Calculated properties

Within transition-state theory on rev-vdW-DF2//r2SCAN+rVV10, the reaction [C4H4N]* + Hf(NMe2)4 → NMe2* + [C4H4N]Hf(NMe2)3 (Hf(NMe2)4 = tetrakis(dimethylamido)hafnium) at a full inhibitor layer of pyrrole (bound by pyrrole + OH* → C4H4N* + H2O; 3.3 per nm²), less one molecule per cell, on amorphous HfO$_{2}$ film surface with an areal OH density of 6.7/nm² (cell footprint 1.19 nm², gas pressure set to 10 Pa) (remark: not checked against measurements; from a constrained structure, not a true saddle; one patch of a glass that a learned potential made; the products lie above the transition state; with estimated vibrations) is found to have a log10 of the net rate per site in s⁻¹ at 150 °C, for this reaction in the absence of competing ones of -4.3, a log10 of the net rate per site in s⁻¹ at 250 °C, for this reaction in the absence of competing ones of -4.7 and a log10 of the net rate per site in s⁻¹ at 350 °C, for this reaction in the absence of competing ones of -5.0.